Task: estimate the DFT-r2SCAN result for ZnRu₂Sc₈ (space group Imm2, No. 44).
Answer: reflectance (450 nm) 50 %, reflectance (550 nm) 52 %, reflectance (633 nm) 53 % and reflectance (650 nm) 53 %

Q: What does DFT-r2SCAN give for SrPt2Zn2 (space group I4/mmm)?
A: The reflectance (450 nm) is 58 %, the reflectance (550 nm) is 62 %, the reflectance (633 nm) is 61 % and the reflectance (650 nm) is 61 %.